Computed values

MnZrO4 (P2/c) by r2SCAN+U → mean Bader basin volume V_Bader of Mn 6.7 Å^3, mean Bader basin volume V_Bader of Zr 9.8 Å^3, mean Bader basin volume V_Bader of O 11.3 Å^3
monoclinic C14H10CuO4 (#14) by r2SCAN+rVV10 → O 2p electron count per atom (filled states) 4.7, O 2p-band center vs. VBM (occupied states) -4.35 eV
Ir3Si5 (P21/c) by r²SCAN → effective electron mass in the b direction 1.9 m_0, effective mass of electrons at an angle of 25° to the crystallographic a axis 2.8 m_0, me* at 25° from the ab-plane normal 4.8 m_0
cubic NbWFe4 (#216) by r²SCAN → 11 component of the elastic stiffness tensor in Voigt notation 342 GPa, 12 component of the elastic stiffness tensor in Voigt notation 134 GPa, 44 component of the elastic stiffness tensor in Voigt notation 120 GPa
Ce3PuO8 (R-3m) by r²SCAN → CBM effective mass 14.00 m_0
cubic ErVF6 (#225) by r2SCAN+U → local magnetic moment on V excluding 4f moments 1.55 Bohr magnetons
NaMgIrH6 (P-43m) by r2SCAN shifted to the HSE06 gap → photon energy hν at the 10 per micron onset of direct absorption 6.04 eV, α_dir(589 nm) 0.00 per μm, η_max of an ideal 0.5 μm thick solar cell (direct transitions only) 0.0 %
monoclinic KH2At (#11) by r2SCAN+rVV10 → valence-band density-of-states effective mass 3.2 m_0, effective density of states at the valence band edge at 300 K 1.5e+20 cm^-3, VB1–VB2 splitting 0.04 eV